formula; space group; system; experiment; theory; remark; result
SrCuOSe; Cmcm; -; -; DFT-PBEsol; -; ΔE_f -1.29 eV per atom
In2PAs; P-4m2; -1% uniaxial strain along [001]; -; DFT-HSE06; -; theoretical E_gap 0.70 eV
NaBiSeTe; P3m1; -; -; DFT-HSE06; -; theoretical min. direct gap 1.197 eV
spinel ZnCr2Se4; -; -2.4% uniaxial strain along [111], other dimensions held; unstrained ZnCr2Se4 (Fd-3m): ordered moment 3 μB (for Cr, 4.2 K); DFT-PBE; -; "largest atomic spin magnetic moment 2.819 Bohr magnetons; strain-induced change in total energy 5.140 meV atom⁻¹; tension-positive uniaxial stress -2.987 GPa"
PtRu3 intermetallic; R-3m; -; -; DFT-PBE; -; theoretical E_gap 0.00 eV
Ba2NI; R-3m; -; -; LAK; -; theoretical min. direct gap 1.434 eV
MgPb5Se3Te3; P3m1; -; -; r²SCAN+SOC; -; hole eff. mass (directional harmonic avg.) 0.504 m0
Ag2In2SeTe3; C2; +1.2% biaxial strain in the (001) plane; -; B3LYP; -; theoretical min. direct gap 1.252 eV
indium scandium aluminum oxide (InSc2AlO6); R3; +1.5% biaxial strain in the (0001) plane; -; DFT (LDA); -; "hole eff. mass (directional harmonic avg.) 1.272 m0; strain-induced change in total energy 6.008 meV atom⁻¹; direction-averaged in-plane stress σ_ip (positive for tension) 5.948 GPa"
BaAl2ZrO6; R32; -; -; PET-OMAD-S (machine-learned potential); -; cell volume per atom 10.8 A^3/atom
Fe3Co2Ni7 intermetallic; Amm2; -1% uniaxial strain along [001]; -; DFT-PBEsol; -; theoretical E_gap 0.00 eV
hafnium titanium nitride (Hf2TiN2); R3m; -; -; RPBE; -; theoretical E_gap 0.00 eV
hafnium tin selenide (HfSn2Se6); -; sheet, +1.5% biaxial strain in its plane; -; revPBE; -; E_vac − E_VBM 5.76 eV
gallium vanadium carbide (GaVC2); P3m1; +2.4% biaxial strain in the (0001) plane; -; PET-MAD-S 1.6 (machine-learned potential); -; "strain-induced change in total energy 15.57 meV atom⁻¹; direction-averaged in-plane stress σ_ip (positive for tension) 8.480 GPa"
gallium phosphide (GaP); P-6m2; -; -; DFT-PBE; -; "DOS near E_F (about ±0.2 eV) 0.408 states/eV per atom; relative energy vs. the R-3m polymorph 421.7 meV atom⁻¹"
Fe2SSe; P4/nmm; -3% biaxial strain in the (001) plane; -; r²SCAN+rVV10; doubtful; DOS near E_F (about ±0.2 eV) 0.689 states/eV per atom